1. ZrTa₅Ru₆ (P2/m, #10), (001) surface, d_slab = 20.4 Å: PET-MAD-S 1.6 (machine-learned potential) specific surface energy 2.48 J/m²